Simulation summary

harmonic transition-state theory on r²SCAN+rVV10//rev-vdW-DF2 gives the reaction MoO2Cl2* → MoO2Cl* + Cl* on Mo(110) precovered with 10.7 Si per nm² (1.12 nm² cell) (remark: the same calculation in rev-vdW-DF2 missed its lab check on clean surfaces' barriers; may be too fast, as any rise to the separated fragments isn't counted) a log10 γ at 300 °C, γ = reaction probability per gas-surface collision of 0.0.
harmonic transition-state theory on rev-vdW-DF2 gives the reaction RuO3* → RuO2* + O* on Ru(0001) precovered with 9.8 O per nm² (1.02 nm² cell) (remark: this method missed its lab check on clean surfaces' barriers; any barrier to entering the layer is left out) a log10(reaction probability per collision from the gas) at 300 °C, site blocking by the layer ignored of 0.0.